First-principles data

Mg₂Ag (space group I4/mcm) by r²SCAN → volumetric mass density 4.24 g cm⁻³, energy above the convex hull of competing phases 26 meV atom⁻¹, atomization energy per atom 2.23 eV per atom, density of states at the Fermi level 0.31 per eV per atom
CoSbOF₃ (space group C2/m), double counting: following, kelvin: 600 by PBEsol+DMFT at 600 K → DMFT magnetic-ion character of the band-edge states (lesser of the two edge values, 0 if there is no gap or a broad band defines it) 14 %, site-averaged persistent magnetic moment μ_Co in DMFT 2.9 Bohr magnetons
Ti₄NiAl₈ (space group Cmmm) by r²SCAN → mean atomic volume 15.6 Å3/atom
Li₃Fe₂O₅ (space group P1) by r2SCAN+U → mean atomic volume 8.8 Å3/atom
RbKCN2 (space group P-3m1) by HSE06 → computed band gap 3.49 eV
Mn₂Al₃ (space group P4₁32) by r²SCAN → net spin moment 0.00 μ_B/atom
LaAuSn (space group F4̄3m) by Slack's formula on r2SCAN+rVV10's elastic constants → phonon thermal conductivity at room temperature (Slack model) 5.3 W/(m K)
Mg(IO₃)₂ (space group P2₁) by r²SCAN → mean atomic volume 14.9 Å3/atom